Computed values

* Na2AgF3 [P-3m1]: PET-MAD-S 1.6+D3(BJ) (machine-learned potential) compression modulus 60 GPa
* monoclinic Cu2Ag2Pd3 [C2/m]: EAM (force field) compression modulus 150 GPa
* monoclinic Ti2ZrCaO7 [C2]: MACE-MPA-0+D3(BJ) (machine-learned potential) compression modulus 119 GPa
* Zr4MoGa [P4/mcc]: DFT-PBEsol compression modulus 122 GPa
* monoclinic Pb4SbBr5 [C2/m]: SevenNet-l3i5 (machine-learned potential) compression modulus 9 GPa
* hexagonal IrMn3 [P6_3/mmc], P = 2 GPa: DFT-PBEsol compression modulus 339 GPa
* orthorhombic AlCu2Co2Ti3 [Pmm2]: PET-OMat-S (machine-learned potential) compression modulus 131 GPa
* Cs2WI6 [Fm-3m]: DFT-PBEsol compression modulus 13 GPa
* Cu2HgSiS4 [I-42m]: DFT-PBEsol compression modulus 85 GPa
* trigonal ThLi2N2 [P-3m1]: DFT-HSE06 compression modulus 124 GPa
* monoclinic ordered Ta0.5Nb0.5N [Pm], Pm-ordered, unlike-pair fraction 42%: SevenNet-0 (machine-learned potential) compression modulus 284 GPa
* trigonal InGa2NAs2 [P3m1]: PET-OMat-S (machine-learned potential) compression modulus 62 GPa
* MgIrRuNiC [Pmmm]: DFT-PBEsol compression modulus 233 GPa
* tetragonal MoIn2O6 [I-42m]: DFT-HSE06 compression modulus 152 GPa
* trigonal NaKFrAs [P-3m1]: DFT-r2SCAN compression modulus 8 GPa
* tetragonal Zr2LaKO6 [P4/mmm]: DFT-r2SCAN compression modulus 169 GPa